According to PBEsol, Cr2(SO4)3 in R-3, no. 148 has a computed least direct gap of 1.82 eV.
According to BEEF-vdW, BiCuOSe in P4/nmm, no. 129 has a computed least direct gap of 0.35 eV.